Simulation summary

## Chevrel-type Mo6CdS8
r²SCAN results
C11: 82.3 GPa
C12: 47.5 GPa
C13: 51.6 GPa
C33: 216 GPa
C44: 26.3 GPa
C14: 11.2 GPa

## Mn2RaAs2 (No. 139)
r2SCAN+rVV10 shifted to the HSE06 gap results
long-wavelength limit of the optical refractive index n_∞: 3.23
electronic part of the relative permittivity (ε_el): 10.4
refractive index at 589 nm: 3.81
optical birefringence (λ → ∞): 0.080
birefringence at 589 nm: 0.279
photon energy at which the direct absorption coefficient reaches 1 μm⁻¹: 1.37 eV